DFT results

| compound | space group | case | theory | result |
|---|---|---|---|---|
| FeNiMnAl | I4/mmm | random alloy | r2SCAN | V/N 12.3 A^3/atom |
| NbVO5 | Pnma | (101) surface, ending in half a plane of O over Nb, from the bulk band edges | HSE06 | electron affinity (EA) 6.34 eV |
| GaBr2 | Pnna | (001) surface, ending in 2 Br over GaBr2 | r2SCAN+rVV10 | specific surface energy 0.13 J/m2 |
| Sr3Ti2VO9 | C2/m | (110) face, terminated by half a plane of O over SrVO and, on the other side, terminated by half a plane of O over SrTiO | r2SCAN+U | surface energy γ̄ (mean of top and bottom surfaces) 1.14 J/m2; height of occupied surface states above the valence-band maximum (VBM) 0.50 eV; mean surface stress (fxx + fyy)/2 (tension positive) 0.3 N/m |